Simulation summary

Q: What does r2SCAN+rVV10 give for Na2Sb3Te6 (C2/m, #12)?
A: The ΔE_f is -0.38 eV/atom.

Task: estimate the RPBE against the same structure result for intermetallic HfGa (Pbcm, #57) (compare: structure).
Answer: relative energy ΔE_RPBE with respect to the trial's reported lower-energy structure 11 meV/atom

Q: What does DFT (r2SCAN) give for ordered In0.75Al0.25P (P-4m2, #115)?
A: The magnetic moment per atom is 0.00 μB/atom.

Q: What does DFT (PBEsol) give for the (101) surface plane of ordered TiGe0.5Si1.5 (C222_1, #20)?
A: The WF is 4.30 eV.

Q: What does r2SCAN, against HSE06's band edges give for Na on Sr's site in Sr4Ti3O10 (I4/mmm)?
A: The donor energy level below the bottom of the conduction band is 2.78 eV, the distance of the deepest charge transition level from the closer band edge is 0.58 eV and the acceptor ionization energy is 0.58 eV.

Q: What does r2SCAN+rVV10 give for the (112) surface plane of Hg2SnSiP4 (I-4, #82)?
A: The γ_surf is 0.84 J/m².

Q: What does r2SCAN+D3 give for Te2SeO7 (Pmn2_1, #31) (orbitals: O Se Te)?
A: The proportion of tellurium p states at the top of the valence band of a free-standing single layer is 13 %, the monolayer CBM O(s) fraction is 11 %, the O p contribution to the monolayer conduction band minimum is 28 %, the monolayer CBM Se(s) fraction is 10 %, the Se p contribution to the monolayer conduction band minimum is 1 % and the monolayer CBM Te(s) fraction is 2 %.

Q: What does DFT (r2SCAN) give for a dilute In impurity in hafnium titanium nitride (Hf2Ti2N3) (C2/m, #12)?
A: The enthalpy of solution of In is 3.64 eV, the ΔH_sol(In) at saturation is 3.94 eV and the V(cell with one In solute) − V(pristine cell) is 2.5 Å^3.

Task: estimate the DFT (r2SCAN) result for intermetallic ZrNiAu (Pnma, #62).
Answer: bulk modulus B_0 165 GPa

Q: What does DFT (r2SCAN) give for the (11-23) surface plane of intermetallic Ca2Fe2Ni15 (R-3m, #166)?
A: The γ_surf is 1.88 J/m².

Task: estimate the an optimally tuned hybrid (PBE-based, with a spin-orbit correction) result for ordered CdTe0.5Se0.5 (I-42d, #122).
Answer: theoretical smallest vertical gap minus fundamental gap at the optimally tuned hybrid level 0.00 eV

Task: estimate the DFT (r2SCAN) result for the (10-12) surface of V2GaN (P63/mmc).
Answer: γ_surf 1.81 J/m²

Q: What does DFT (r2SCAN) give for NaYMgWO6 (Pc, #7)?
A: The density is 6.08 g/cm³, the signed distance to the hull of all other phases (positive above) is 35 meV/atom and the crystal binding energy relative to isolated atoms is 6.08 eV/atom.

Q: What does DFT (r2SCAN) give for thallium calcium lead telluride (TlCa2Pb2Te5) (I4/mmm, #139)?
A: The surface energy γ of the lowest-energy face in its most stable termination is 0.19 J/m².

Q: What does DFT (r2SCAN) give for the (321) surface of Nb6RuZn (Pm-3)?
A: The γ_surf is 2.63 J/m².

Task: estimate the r2SCAN+rVV10 result for intermetallic Ba2Mg7 (R-3m, #166).
Answer: ΔE_f -0.07 eV/atom